pristine TiN(100), reaction Ru(EtCp)2 → C14H17Ru* + H* (by C-H scission, on the surface's metal atoms; Ru(EtCp)2 = bis(ethylcyclopentadienyl)ruthenium) at a full inhibitor layer of 1,3-dimethylimidazol-2-ylidene (bound by IMe → C5H7N2* + ½ H2; 3.4 per nm²), 1.78 nm² surface unit cell, gas-phase pressure of 10 Pa by transition-state theory on optB88-vdW//r2SCAN+rVV10 (remark: not checked against measurements; other bonds change too; with estimated vibrations) -> log10(k_rev/s⁻¹) at 250 °C 4.4
clean (0001) surface of ruthenium, reaction AlMe3 → C3H8Al* + H* (by C-H scission; AlMe3 = trimethylaluminium) at a full inhibitor layer of butanethiol (bound by BuSH → C4H9S* + ½ H2; 5.7 per nm²), less one molecule per cell,, 1.57 nm² surface unit cell, gas-phase pressure of 10 Pa by transition-state theory on rev-vdW-DF2//r2SCAN+rVV10 (remark: not checked against measurements; from a constrained structure, not a true saddle; other bonds change too; the top may be a constrained point on the way into the layer; with estimated vibrations) -> log10(k_rev/s⁻¹) at 250 °C -0.9
a-HfO2 slab with 6.7 surface OH per nm², reaction [C2H5O]* + HfI4 → I* + [C2H5O]HfI3 at a full inhibitor layer of ethanol (bound by EtOH + OH* → C2H5O* + H2O; 5.9 per nm²), less one molecule per cell,, 1.19 nm² surface unit cell, gas-phase pressure of 10 Pa by transition-state theory on rev-vdW-DF2//r2SCAN+rVV10 (remark: not checked against measurements; a lower path may exist; from a constrained structure, not a true saddle; in the adsorbed product the ligand only bridges to the surface; one patch of a glass that a learned potential made; the top may be a constrained point on the way into the layer; with estimated vibrations) -> log10(k_rev/s⁻¹) at 250 °C 0.4
a-Al2O3 slab with 7.2 surface OH per nm², reaction O-H* + Hf(MeCp)2Me2 → O-Hf(MeCp)2Me* + CH4 (Hf(MeCp)2Me2 = dimethylbis(methylcyclopentadienyl)hafnium), 2.22 nm² surface unit cell, gas-phase pressure of 10 Pa by transition-state theory on rev-vdW-DF2//r2SCAN+rVV10 (remark: this method missed its lab check on sticking probabilities; one patch of a glass that a learned potential made; the slab has a lower form) -> log10(k_rev/s⁻¹) at 250 °C -8.5, log10 of the reactive sticking coefficient at 250 °C -1.3